Calculated properties

| Compound | System | Theory | Remark | Initial-state Ga 1s binding-energy shift (relative to its element's mean in the defect-free film) [eV] | Initial-state Ga 1s binding-energy shift (relative to the same atom without the defect) [eV] |
|---|---|---|---|---|---|
| melt-quenched amorphous InGaZnO4 (quench rate 270 K/ps) | Ga atom (bonded to 5 O; to 4 O without the defect; 3.98 Å from the defect) at an O vacancy holding one H (charge -1; as H on metal; the missing O was bonded to 1 In and 3 Zn; nearest metals In at 1.6 Å, In at 1.8 Å, Zn at 2.0 Å, Zn at 3.6 Å and In at 3.9 Å) | r2SCAN meta-GGA | not checked against measurements; a learned potential made the glass; metals trap two of the electrons, and in HSE06 such forms are almost never as stable as charge +1; includes a lasting rearrangement of the glass; without the cell's charged background, about 0.2 eV higher per unit of positive charge; with the core hole its sign may differ | 0.40 | -0.28 |